First-principles data

PBEsol run on AgNi in P4/mmm, No. 123 finished: largest on-site spin moment = 0.292 μ_B, polarization-averaged intraband plasma energy = 5.686 eV, ab-plane unscreened plasma frequency = 5.830 eV, Drude plasma frequency for light polarized along c = 5.387 eV, product of resistivity and electron mean free path, averaged over directions = 7.345 10⁻¹⁶ Ω m², ρλ perpendicular to the c-axis = 6.804 10⁻¹⁶ Ω m²
PBEsol run on tetragonal PbTiO3 in P4mm, Bi substituting for Ti, 25% Bi finished: total spin moment m_s of the cell = 0.999 μ_B, largest on-site spin moment = 0.187 μ_B
r2SCAN run on AlGaInSb2As in Pm, No. 6, neutral Sb_Ga defect (site 1 of 2), periodic cell with 24 atoms finished: calculated E_gap (HOMO-LUMO) = 0.000 eV
LDA run on SnSi5C6 in P3m1, No. 156, P_C defect (site 6 of 6), substitution level 1/24 (remark: doubtful: it includes the strain energy of another functional's geometry) finished: substitution energy E_sub = 2.83 eV